First-principles data

Crystal & Space group & Theory & Elastic stiffness constant C44 [GPa] & Poisson's ratio νH in the Hill approximation & Polycrystalline P-wave velocity [km/s] & vt (polycrystal) [km/s] & Debye characteristic temperature from elastic data [K] \\
\hline
La2GaAl2Ge & P-6m2 & PET-OMat-S (machine-learned potential) & 61.28 & 0.188 & 5.037 & 3.123 & 354.8 \\
CdHgSeTe & P3m1 & PET-OMat-S (machine-learned potential) & 12.10 & 0.337 & 2.935 & 1.456 & 150.9 \\